Computed values

Crystal	Symmetry	System	Functional	Result
Mn<sub>2</sub>Ga<sub>2</sub>Se<sub>5</sub>	P-3m1, No. 164	at 600 K	r2SCAN+rVV10	lattice thermal conductivity along the a axis 1.9 W/m·K; κ<sub>lat</sub> (b axis) 1.9 W/m·K
sarcopside-type cobalt(II) phosphate	P2<sub>1</sub>/c, No. 14	at 600 K	r2SCAN+U	lattice thermal conductivity κ<sub>L</sub> 2.4 W/m·K; k<sub>L</sub> (no isotope scattering) 2.4 W/m·K; lattice thermal conductivity at a grain size of 100 nm 2.1 W/m·K; phonon thermal diffusivity 0.73 mm²/s; isochoric heat capacity per unit volume 3.25 MJ/(m³ K); heat-capacity-weighted phonon–phonon linewidth in per cent of frequency 4.7